Calculated properties

We ran r2SCAN+rVV10 on a full inhibitor layer of bis(dimethylamino)dimethylsilane (bound by SiMe2(NMe2)2 + H* → SiC4H12N* + C2H7N) on wurtzite-type CoO(0001) surface with a bridging OH coverage of 5.7 nm⁻² (model of the native oxide of Co) (1.40 nm² slab cell, inhibitor loading 2.8 molecules/nm²) (remark: this form may be reached only by further steps) and found that its mean Si-O bond length to the surface is 1.62 Å, its mean Bader charge of the largest adsorbed fragment of a molecule is 0.80 e and its change in surface dipole moment per simulation cell from the uninhibited surface (positive when its positive end faces outward) is 0.76 e Å.